Computed values

Ag5Se [P-62m] by r²SCAN -> R(450 nm) 47 %, R(550 nm) 49 %, R(633 nm) 48 %, R(650 nm) 48 %